{"compound": "InMg₂Sb₂", "space_group": "P3̄m1", "method": "r2SCAN+rVV10", "principal EFG component V_zz at the Mg site [×10²¹ V/m²]": 0.29, "EFG asymmetry parameter η at the Mg site": 0.00, "magnitude of the Mg quadrupole coupling constant [MHz]": 1.40, "highest nuclear quadrupole resonance frequency of magnesium [MHz]": 0.420, "principal EFG component V_zz at the In site [×10²¹ V/m²]": 1.30, "EFG asymmetry parameter η at the In site": 0.00}
{"compound": "Y3Ni5Si", "space_group": "Imma", "method": "r2SCAN", "principal EFG component V_zz at the Si site [×10²¹ V/m²]": -0.77, "EFG asymmetry parameter η at the Si site": 0.70}
{"compound": "SnNb₆Ta", "space_group": "Pm3̄", "method": "r2SCAN", "principal EFG component V_zz at the Ta site [×10²¹ V/m²]": 0.00, "principal EFG component V_zz at the Nb site [×10²¹ V/m²]": -11.1, "EFG asymmetry parameter η at the Nb site": 0.87, "magnitude of the Nb quadrupole coupling constant [MHz]": 86.1, "highest nuclear quadrupole resonance frequency of niobium [MHz]": 13.4, "principal EFG component V_zz at the Sn site [×10²¹ V/m²]": 0.00}
{"compound": "holmium orthoaluminate (HoAlO₃)", "space_group": "Pnma", "method": "r2SCAN", "principal EFG component V_zz at the Al site [×10²¹ V/m²]": 0.42, "EFG asymmetry parameter η at the Al site": 0.46, "magnitude of the Al quadrupole coupling constant [MHz]": 1.47, "highest nuclear quadrupole resonance frequency of aluminum [MHz]": 0.425}